Crystal & Space group & Case & Method & Computed band gap [eV] \\
\hline
Sn7SSe4Te2 & R-3m & on the lattice of Pb7SSe4Te2 & HSE06 & 0.16 \\